First-principles data

DFT (r2SCAN) predicts that double perovskite Ca2GaTaO6 has an elastic constant (C44) of 119 GPa, an elastic constant (C55) of 103 GPa, an elastic constant (C66) of 85.5 GPa, an elastic constant (C15) of 5.2 GPa, an elastic constant (C25) of 2.3 GPa and an elastic constant (C35) of -3.0 GPa.

r2SCAN+U gives NpV2O6 in C2/m, #12 a magnetisation of 0.55 T.

hybrid DFT (HSE06) gives Pb2Cu(BO3)2 in P21/c, #14 a calculated band gap of 3.57 eV.

DFT (r2SCAN) gives Sr2Au9Bi in R-3m a calculated band gap of 0.00 eV.

hybrid DFT (HSE06) gives BaPd3H6 in R3, #146 a calculated band gap of 0.00 eV.

r2SCAN+rVV10 gives Cs2Ag2PaTe4 in C222, #21 a formation energy of -0.82 eV/atom.

DFT (r2SCAN) gives Fr4Pa3Si4O17 in C2/m, #12 a magnetisation of 0.023 T and a spin polarisation at Fermi level of 100 %.

DFT (r2SCAN) predicts that Hf2MoGa in P4/mmm, #123 has a mean Bader charge (Hf) of 1.14 e, a mean Bader charge (Mo) of -1.15 e and a mean Bader charge (Ga) of -1.13 e.